Calculated properties

Crystal	Space group	Method	Remark	Result	expt.
monoclinic ordered In0.6Ga0.2Al0.2N	Cm	MACE-MPA-0 (machine-learned potential)	-	shear modulus (Hill average) 76.05 GPa; Young's modulus (Hill average) 197.2 GPa; Poisson's ratio (Hill average) 0.296; longitudinal speed of sound in a polycrystal 6.138 km/s; transverse speed of sound in a polycrystal 3.303 km/s; elastic Debye temperature 477.2 K	-
ScAlO3	R-3	DFT (LDA)	-	shear modulus (Hill average) 105.4 GPa; Young's modulus (Hill average) 273.1 GPa; elastic constant C11 388.2 GPa; elastic constant C12 184.5 GPa; elastic constant C13 132.8 GPa	ScAlO3 (perovskite, Pnma): shear modulus 140 GPa (isotropic aggregate)
fluorite-type NiSi2	-	PET-MAD-S 1.6 (machine-learned potential)	-	shear modulus (Hill average) 85.67 GPa; Young's modulus (Hill average) 219.5 GPa; elastic constant C11 262.4 GPa; elastic constant C12 119.2 GPa; elastic constant C44 96.58 GPa	-
WNbO4	P-421m	PET-OMat-S (machine-learned potential)	doubtful: it relaxed to a cell whose proportions differ from the given one's by over 8%	shear modulus (Hill average) 69.16 GPa; Young's modulus (Hill average) 185.7 GPa; elastic constant C11 244.8 GPa; elastic constant C12 176.0 GPa; elastic constant C13 160.1 GPa; elastic constant C33 285.6 GPa	-